Simulation summary

SrZrB$_2$S$_6$ (space group R$\bar{3}$) / hybrid DFT (HSE06) / calculated smallest direct gap 2.63 eV / calculated E$_g$^SOC 2.55 eV
Sb$_2$OSe$_2$ (space group C2/m) / r2SCAN+D4 / calculated smallest direct gap 1.22 eV
BTe (space group P6$_3$/mmc) / hybrid DFT (HSE06) / calculated smallest direct gap 3.10 eV
bismuth molybdenum oxide Bi$_2$MoO$_6$ (space group Pca2$_1$) / hybrid DFT (HSE06) / calculated smallest direct gap 3.25 eV